Calculated properties

tetragonal BaPdSn₃ intermetallic [I4mm], neutral Sn vacancy (8-fold site), 25-atom simulation cell, with respect to the elemental phases by r2SCAN+D3(BJ) (remark: doubtful: it includes the strain energy of another functional's geometry) => E_f 1.62 eV
MnFe₂Al₃ intermetallic, (101) slab, ~8 Å thick ({310} of the parent cubic lattice), outermost Al replaced by Ga by AM05 => DOS within ~0.2 eV of E_F 1.107 states/eV per atom, spin polarization around the Fermi energy -51.06 %, maximum atom-resolved spin moment 2.736 μB
triclinic GeP₂Se₃Y₆ [P-1], neutral Se vacancy (site 1 of 2), 36-site supercell by GGA-PBEsol (remark: doubtful: it relaxed to a cell whose proportions differ from the given one's by over 8%) => DOS within ~0.4 eV of E_F 0.317 states/eV per atom
tetragonal Hf₃Au₅ intermetallic [P4/mmm], (110) face, thickness t = 4.9 Å by HSE06 hybrid DFT (remark: doubtful: it includes the strain energy of another functional's geometry) => surface energy per unit area 1.31 J/m2